DFT results

Task: estimate the PBEsol on HSE06 geometries result for the complex formed by titanium incorporated on the hafnium sublattice and an oxygen vacancy in monoclinic hafnia (charge 0, spin 1, on the O site with 3 Hf at a mean 2.08 Å, about C1 symmetry, nucleus: Hf with 6 O at 2.03 to 2.16 Å, 4.08 Å from the atom with the most spin).
Answer: net spin on the atom (in its Voronoi cell) 0.138 electrons

Q: What does r2SCAN on HSE06 geometries give for tungsten incorporated on the titanium sublattice in rutile titania (P42/mnm) (charge +1, spin 1/2, about D2h symmetry, nucleus: Ti with 6 O at 1.94 to 2.00 Å, 3.6 Å from the atom with the most spin, mean of 4 alike)?
A: The net spin on the atom (in its Voronoi cell) is 0.024 electrons.

Q: What does PBEsol on HSE06 geometries give for a zirconium interstitial defect in silicon (charge 0, spin 1, about C3v symmetry, nucleus: Si with 4 Si at 2.31 to 2.35 Å, 4.84 Å from the atom with the most spin, mean of 3 alike) (remark: the ground state is unsure; not fully relaxed)?
A: The net spin on the atom (in its Voronoi cell) is 0.016 electrons.

Task: estimate the DFT-HSE06 result for the complex formed by chlorine incorporated on the carbon sublattice and an oxygen interstitial defect in 4H-silicon carbide (P63mc) (4H polytype, charge 0, spin 1/2, on the quasi-cubic site of C, about Cs symmetry, nucleus: Si with 4 C at 1.87 to 1.90 Å and 1 Si at 2.59 Å, 2.59 Å from the atom with the most spin, mean of 2 alike).
Answer: net spin on the atom (in its Voronoi cell) 0.059 electrons, net s spin on the atom (in its PAW sphere) 0.002 electrons, net p spin on the atom (in its PAW sphere) 0.003 electrons and net d spin on the atom (in its PAW sphere) 0.015 electrons